Calculated properties

With rVV10, we obtain for ZrSHCl in R3m (-2.4% uniaxial strain along [1-100]) a calculated band-gap energy of 1.98 eV.
With PET-MAD-S 1.6 (machine-learned potential), we obtain for cubic ScPdAuSn in F-43m (remark: without LO-TO splitting) a highest optical phonon frequency at Γ of 180 cm⁻¹.
Calculations on tetragonal Co4Al3Ge in P4/mmm (biaxially strained by -3% in the (001) plane) with optB86b-vdW yield a magnetic moment per atom of 0.08 Bohr magnetons per atom.
With AK13, we obtain for triclinic ordered BeZn1.5Cd0.5SeSTe in P1 an electron effective mass of 0.28 m₀.